{"compound": "Ge•(Si₂Ge) dangling bond near the relaxed Si₀.₅Ge₀.₅(001)/SiO₂ boundary", "system": "0.5 Å into the Si0.5Ge0.5 from interface 2, total charge 0, reaction: Ge-H + H2O → Ge-OH + H2", "method": "RPBE", "remark": "one path at one site in one model; the products have a lower arrangement; not checked against measurements", "energy of the final state relative to the neutral passivated site alone and H2O in the gas [eV]": 1.41}